Within HSE06, Heusler AlCu<sub>2</sub>Zr in Fm-3m (DFT-r2SCAN optimised crystal structure) is found to have a product ρλ of resistivity and mean free path (constant mean free path) of 12.5 ×10⁻¹⁶ Ω m².
Within r²SCAN + harmonic transition-state theory, a Si dangling bond (backed by three Si, a centre of the Pb family) near the interface of SiO<sub>2</sub>/Si(110) (0.7 Å into the Si from interface 2, total charge 0, reaction: Si• + HF → Si-F + H) (remark: one path at one site in one model; the released atom ends up bonded, not free; an end point may not be fully relaxed; more than one step, with one saddle converged; only H's modes are counted; no tunnelling; not checked against measurements) is found to have a kinetic isotope effect on the reverse rate, hydrogen over deuterium (at 125 °C) of 2.5 and a kinetic isotope effect on the reverse rate, hydrogen over deuterium (at 400 °C) of 1.8.
A Ru atom (bonded to 4 O) of intact adsorbed RuO4 on O(2×1)/Mo(110) with threefold-hollow adsorption at θ_O = 0.5 (0.89 nm⁻² coverage) was studied in RPBE ΔSCF on r²SCAN+rVV10 geometries (remark: its lab check passed, but had no case like this; partly dissociated, with a bond stretched by over 18%; its calibration, in a metal, may not carry over; at best metastable, as a reacted form is lower; a bond of the surface opens; less sure for a transition metal in a compound), where its core-level Ru 3d5/2 binding energy (from the Fermi level, calibrated to one measured line) equals 281.05 eV.
Within optB88-vdW//rev-vdW-DF2, the reaction CHNH2* → CHNH* + H* on Al/Rh-terminated RhAl(110) (remark: the same calculation in rev-vdW-DF2 missed its lab check) is found to have an activation barrier from the adsorbed reactant of 0.86 eV.
Within r²SCAN+rVV10, wurtzite AlN alloyed with Sc at 16.7% of cation sites, where Sc-containing and Sc-free basal cation planes alternate (σ = 0, Al<sub>40</sub>Sc<sub>8</sub>N<sub>48</sub> supercell) (remark: this method missed its lab check) is found to have an optical permittivity perpendicular to c of 4.62 and an optical permittivity along c of 4.77.
Ga on the Al site in B2 AlRu was studied in PBEsol (remark: not checked against measurements), where its relaxation volume equals 0.3 Å³, its slope of the formation energy with tensile biaxial strain in the (001) plane equals -4 meV/% and its slope of the formation energy with tensile strain under uniaxial stress along [100] equals -1 meV/%.
Within B2GP-PLYP-D3(BJ)//ωB97X-D3(BJ), ion-pair production in the gas phase (e + SiCl(NCO) → SiCl⁺ + NCO⁻ + e) (remark: not checked against measurements) is found to have a thermochemical threshold energy at 0 K of 8.49 eV.
Within transition-state theory on HSE06-D3(BJ)//r²SCAN+rVV10, the reaction Si-H* + Hf(NEtMe)4 → Si-Hf(NEtMe)3* + HNEtMe (Hf(NEtMe)4 = tetrakis(ethylmethylamido)hafnium) on Si(100)-(2×1):H with one H per dimer atom (1.18 nm² surface unit cell, gas-phase pressure of 10 Pa) (remark: r2SCAN+rVV10 missed its lab check on sticking probabilities; crowded by its periodic images) is found to have a log10 of the net rate per site in s⁻¹, ignoring competing reactions (150 °C) of 1.0, a log10 of the net rate per site in s⁻¹, ignoring competing reactions (250 °C) of 0.0, a log10 of the net rate per site in s⁻¹, ignoring competing reactions (350 °C) of -0.7 and a log10 of the net rate per site in s⁻¹, ignoring competing reactions (450 °C) of -1.3.
The recoil ejection of F from the surface of Si<sub>0.5</sub>Ge<sub>0.5</sub>(100)-(2×1):H surface (initially one H per dimer atom) with HF added at a coverage of 1.6 nm⁻² (PKA: F with 1 F–Si bond to the surface, depth from topmost atom: 0.23 Å, E<sub>PKA</sub> = 7.8 eV, direction: outward normal, cell: 1.22 nm², temperature: 0 K, one trajectory) was studied in r²SCAN molecular dynamics, where its magnetic moment within the F's atomic spheres (at 6.25 fs) equals 0.00 μB, its magnetic moment within the F's atomic spheres (at 13.4 fs) equals 0.00 μB, its magnetic moment within the F's atomic spheres (at 20.38 fs) equals 0.00 μB, its magnetic moment within the F's atomic spheres (at 30.88 fs) equals 0.00 μB, its magnetic moment within the F's atomic spheres (at 42.88 fs) equals 0.41 μB and its magnetic moment within the F's atomic spheres (at 56.38 fs) equals 0.46 μB.
Within ωB97M-V/C-PCM//B3LYP-D4, the aqueous cleavage of the Si-N bond of Si(OH)3-NH2 (a cluster model of silicon nitride) by water (3 further explicit waters, in pure water, associative path) (remark: this method missed its lab check; ωB97M-V's Si-N barriers are far below those from measured etch rates) is found to have a Gibbs energy barrier at 25 °C (largest rise from the reactants or any minimum reached first) of 53.3 kJ/mol and a log10 of the Eyring rate per bond in s⁻¹ (25 °C, in pure water) of 3.5.
Within r²SCAN+rVV10, the reaction N-AlMeCl* + NH2 → N-AlCl(CH2)* + NH3 (hydrogen abstraction by a radical; following N-H* + AlMe2Cl → N-AlMeCl* + CH4; the grafted Al is bonded to one N and one NH2 of the surface) on AlN(10-10), with one NH2 on each top Al and one H on each top N (0.93 nm² cell) (remark: no other adsorption site was searched) is found to have a zero-point correction to the adsorption energy before reaction of 0.04 eV.
Ti self-diffusion along the (10-12)[1-210] symmetric tilt grain boundary in hcp Ti was studied in r²SCAN (remark: this method missed its lab check; the host has moments that may be an artifact), where its formation energy of the Ti self-interstitial equals 1.62 eV.
Within r²SCAN+rVV10, a T-phase (P42/nmc) ZrO<sub>2</sub> (110) film with 6 layers of metal ions and vacuum on both sides (Miller indices based on a 3.6 × 3.6 × 5.2 Å unit cell, replacement of 3 O with 2 N, 1 such per 26 Å² cell on each surface) (remark: not checked against measurements; it may have no barrier to the lower form; only metastable) is found to have a mean bond length of N bound to 4 cations (at the face with the lower vacuum level) of 2.16 Å, a mean Bader charge of N bound to 4 cations (at the face with the lower vacuum level) of -1.66 e, a mean bond length of O bound to 2 cations (at the face with the lower vacuum level) of 2.03 Å, a mean Bader charge of O bound to 2 cations (at the face with the lower vacuum level) of -1.30 e, a mean bond length of O bound to 3 cations (at the face with the lower vacuum level) of 2.13 Å and a mean Bader charge of O bound to 3 cations (at the face with the lower vacuum level) of -1.36 e.
The reaction Ru(dmbd)(CO)3 → Ru(dmbd)(CO)2* + CO (Ru(dmbd)(CO)3 = tricarbonyl(2,3-dimethylbutadiene)ruthenium) at a full inhibitor layer of bis(dimethylamino)dimethylsilane (bound by SiMe2(NMe2)2 + H* → SiC4H12N* + C2H7N; 0.7 per nm²) on methylated a-SiO<sub>2</sub> (SiOCH model) with 2.8 Si-CH<sub>3</sub> and 1.4 OH per nm² (in-plane cell area 1.45 nm²) was studied in HSE06-D3(BJ)//r²SCAN+rVV10 (remark: not checked against measurements; a spectator ligand has slipped on or left its metal; one patch of a glass that a learned potential made; the slab may have a lower form), where its reaction energy (from the separated reactants to the separated products) equals 2.15 eV.
Within ωB97M-V//ωB97X-D3(BJ), the gas-phase dissociation AlH2(NEtMe2)⁺ → AlH(NEtMe2)⁺ + H (remark: not checked against measurements) is found to have a dissociation energy at 0 K of 3.62 eV.
The reaction Ge-O + H2O → Ge-OH + H-O of one molecule with one Ge-O bond in non-crystalline GeO<sub>2</sub> (for one representative 1.76 Å Ge–O bond, attacked Ge coordinated by 4 O, leaving O by 2 Ge, Ge–O–Ge angle 126°) was studied in r²SCAN+rVV10 (remark: barely checked against measurements; a learned potential made the glass; other bonds change too; probably about 0.2 eV too low, to judge by coupled cluster on molecules; the highest of 2 saddles; includes the molecule's move from another atom, where it may react more easily), where its activation barrier (from the molecule's lowest state beside the bond) equals 1.44 eV.